m-HfO2 (001) slab in vacuum (P21/c, 6 cation layers), biaxial strain ε = +1.5%, bare surfaces / r2SCAN on r2SCAN+rVV10 geometries (remark: not checked against measurements) / E_surf (mean of both faces, relative to the equally strained crystal) 1.8 J m-2 / total energy minus that of the strain-free bulk P21/c structure 526.6 meV per cation / E_bulk(parent crystal, same strain) − E_bulk(monoclinic P21/c, unstrained) 16.4 meV per cation / absolute vacuum-level difference between the two surfaces 0.00 eV
slab model of the orthorhombic Pca21 ZrO2 (111) surface (free-standing, 10 cation layers), polarized along c, with F⁻ adsorbates on the positive surface and fluorine substituted for oxygen on the negative, each at a coverage of 1 per 46 Å² / LDA on r2SCAN+rVV10 geometries (remark: not checked against measurements) / E_surf (mean of both faces, relative to the crystal and free HF and H2O at 0 K) 1.0 J m-2 / ΔE vs. bulk m-phase (P21/c) and free HF and H2O at 0 K 176.6 meV per cation / E_rel of the parent crystal (reference: bulk monoclinic P21/c) 40.1 meV per cation / ΔE per added surface charge pair vs. the bare slab (HF consumed, H2O released, ΔE < 0 is favorable) -4.209 eV / E_vac(P+ face) − E_vac(P− face) 0.33 eV
a free-standing (-111) film of 5 cation layers cut from monoclinic (P21/c) Hf0.5Zr0.5O2, Hf and Zr in alternate planes, at -1.5% biaxial strain, bare / LDA on r2SCAN+rVV10 geometries (remark: not checked against measurements) / E_surf (mean of both faces, relative to the equally strained crystal) 1.3 J m-2 / total energy minus that of the strain-free bulk P21/c structure 341.3 meV per cation / E_bulk(parent crystal, same strain) − E_bulk(monoclinic P21/c, unstrained) -3.0 meV per cation / absolute vacuum-level difference between the two surfaces 0.03 eV